Computed values

ordered Ge0.1Si0.9 in Cm, monoclinic, neutral germanium on the silicon site (site 7 of 9), 30-site supercell, μ_Si at the Si-rich limit / SevenNet-l3i5 (machine-learned potential) / formation enthalpy -0.04 eV